Calculations on the surface reaction CH3CH2C_ads → CH3CHC_ads + H_ads on single-crystal Ni(111) with rev-vdW-DF2 yield a C-H distance in the transition state (breaking bond) of 1.56 Å, a magnitude of the transition state's imaginary frequency (rigid slab) of 953 cm-1, a net Bader charge on the adsorbate in the transition state of -0.39 e and a zero-point correction to the forward barrier of -0.16 eV.

Calculations on oxygen vacancy (V_O) close to the interface between amorphous SiO2 and amorphous InGaZnO4 (a-SiO2 side, 3.0 Å from interface 2, site with 2 Si nearest neighbors) with HISS (remark: one site in one model; shallow levels aren't counted) yield a stable charge across the gap of amorphous InGaZnO4 of 2 e.

Calculations on the gas-phase reaction [AlH2(OMe)]2 → 2 AlH2(OMe) with ωB97M(2)//PBE0-D3(BJ) (remark: not checked against measurements) yield a dissociation enthalpy at 298 K of 242.2 kJ/mol.

With harmonic transition-state theory on RPBE//rev-vdW-DF2, we obtain for the dissociation of adsorbed CH3CH2CH3 into adsorbed CH3CH2CH2 and H on Mo/Si-terminated tetragonal MoSi2(110) (remark: the reactant is unbound in this method, so this means little) a log10 of the forward rate constant in s⁻¹ (200 °C) of 0.2, a log10 of the forward rate constant in s⁻¹ (300 °C) of 2.2 and a log10 of the forward rate constant in s⁻¹ (400 °C) of 3.7.